Computed values

When the (100) surface of Pd4Cu5 [I4/mmm] (8.0 Å film) is calculated with SOGGA, the density of states within about 0.2 eV of the Fermi energy is 0.712 states/eV per atom. We ran BEEF-vdW on the L12 Pd3V(111) surface (8.9 Å thick) and found that its density of states within about 0.2 eV of the Fermi energy is 1.181 states/eV per atom, its spin polarisation in the vicinity of the Fermi level is 55.71 % and its largest local magnetic moment (spin contribution) is 1.859 μB. We ran r²SCAN-L on a neutral Cu-on-Ru antisite defect in rhombohedral CuRu3Y2 [No. 166] (supercell size: 24 atoms) and found that its density of states within about 0.4 eV of the Fermi energy is 0.903 states/eV per atom. When the tetragonal Sc8Y(110) surface [No. 139] (13.8 Å thick) is calculated with PBEsol, the density of states within about 0.2 eV of the Fermi energy is 2.322 states/eV per atom. We ran r2SCAN on monoclinic YSrO [No. 12] and found that its volume is 33.0 A^3/atom. When a neutral Ca vacancy (next to 8 Ca and 6 Sr) in tetragonal Ca4Sr3 [No. 139] (supercell of 35 atoms, under calcium-rich conditions) is calculated with PBEsol, the ΔEf is 0.77 eV. We ran rev-vdW-DF2 on NaTaOCl4 [C2/m] and found that its volume is 22.5 A^3/atom. We ran PBEsol on Y6Rh2Al5InGe4 [Amm2] and found that its density of states within about 0.4 eV of the Fermi energy is 0.309 states/eV per atom and its mixing energy relative to Y3RhAl3Ge2 and Y3RhIn3Ge2 in the P-62m structure is 0.912 meV per atom. When the monoclinic HgKSe(001) surface [No. 12] (21.7 Å thick) is calculated with PBEsol, the surface energy is 0.15 J/m2. When a 2D sheet of trigonal SbSe2 [No. 164] (2-layer slab) is calculated with rVV10, the density of states within about 0.2 eV of the Fermi energy is 0.613 states/eV per atom. We ran PBEsol on the monoclinic ZnLiNaSe2(010) surface [No. 12] (8.1 Å thick) and found that its E_vac − E_CBM is 2.99 eV. We ran r2SCAN on N incorporated on the O sublattice (site 1 of 3) in monoclinic lanthanum fluoride molybdate (LaMoO4F) [No. 12] (1 of 16 replaced) and found that its total spin moment per cell is 1 μB and its largest local magnetic moment (spin contribution) is 0.563 μB. We ran LDA on Te incorporated on the Se sublattice (site 3 of 4) in monoclinic silicon diselenide (SiSe2) [No. 14] (1 of 32 replaced) and found that its computed max. energy gap near EF is 2.045 eV and its computed HOMO-LUMO gap is 2.045 eV. When undoped SiSe2 (phase not stated) is measured, the band gap is 2.4 eV. When Hf2Co4Ga3 [C2/m] is calculated with PBEsol, the lowest zone-center optical phonon frequency (negative if imaginary) is 71.53 cm⁻¹. We ran MS1 on a neutral Al-on-Mo antisite defect (14-fold site) in rhombohedral AlMo4Nb2Ti [No. 166] (32-atom supercell, elemental reference states) (remark: doubtful: it includes the strain energy of another functional's geometry) and found that its ΔEf is -0.58 eV. When monoclinic Rb2Te5 [No. 12] is calculated with evGW0@r²SCAN, the computed energy band gap is 1.32 eV. We ran MS0 on a neutral interstitial H atom in monoclinic GaInN2 [No. 7] (32-atom supercell, elemental reference states) (remark: doubtful: it includes the strain energy of another functional's geometry) and found that its ΔEf is 1.49 eV. We ran HSEsol on the monoclinic Mg2Ba3As4(010) surface [No. 12] (4.5 Å thick) and found that its computed energy band gap is 1.04 eV. We ran HISS+SOC on rhombohedral Ga4ZnAs4S [No. 160] and found that its computed direct gap Eg,dir is 1.626 eV and its hole eff. mass (directional harmonic avg.) is 0.191 m0. When a thin film exposing the (101) face of PdRu2Hf3 (approximately 12 Å thick, {310} in cubic notation, with cobalt replacing the outermost ruthenium) is calculated with HSE12s, the computed energy band gap is 0.00 eV. When a neutral O vacancy in cubic manganese dioxide (MnO2) [No. 227] (supercell size: 24 atoms) is calculated with GAM (remark: not the ground state), the total spin moment per cell is 26 μB and the largest local magnetic moment (spin contribution) is 3.488 μB. We ran r2SCAN on Pt incorporated on the Au sublattice (next to 12 Pd) in monoclinic Au3Pd8 [No. 12] (1 of 9 replaced) and found that its substitution energy is 0.25 eV. We ran PBEsol on Hf incorporated on the Ca sublattice in rhombohedral Al9LaCa2 [No. 166] (1 of 8 replaced) and found that its substitution energy is 0.49 eV. When trigonal InCuAg4 [No. 156] is calculated with PBEsol, the volume is 16.8 A^3/atom. We ran rev-vdW-DF2 on monoclinic AlB3N2P2 [No. 8] (remark: doubtful) and found that its hole eff. mass (directional harmonic avg.) is 0.635 m0. When Cd substituting for Pb (site 1 of 4) in Pb4Sn3S6Se [Cm] (1 in 12) is calculated with HSE06, the computed max. energy gap near EF is 0.567 eV and the computed HOMO-LUMO gap is 0.567 eV. When a neutral W vacancy in tetragonal W2VB2 [No. 127] (supercell size: 30 atoms) is calculated with r2SCAN, the mean outward NN displacement Δr around the defect is -0.030 Å and the largest atomic shift in the host crystal is 0.055 Å. We ran MACE-MPA-0 (machine-learned potential) on Ca2Ni4Al3Ga [C222] and found that its mixing energy relative to CaNi2Ga2 and CaNi2Al2 in the I4/mmm structure is 1.110 meV per atom. When a sheet of InGaTe2 [P-3m1] (3 layers) is calculated with HSE06+D3, the energy of cleavage is 0.18 J/m2. We ran r²SCAN+SOC on Pt3Pd [P63/mmc] and found that its E_form is 0.03 eV/atom. We ran PBEsol on Bi incorporated on the Si sublattice (site 2 of 5) in monoclinic Sn2Si5 [No. 12] (1 of 30 replaced) and found that its substitution energy is 0.61 eV. When Zn substituting for Al (6-fold site) in Bi2Al4O9 [Pbam] (1 in 8) is calculated with HLE16, the computed max. energy gap near EF is 4.034 eV and the computed HOMO-LUMO gap is 0.000 eV.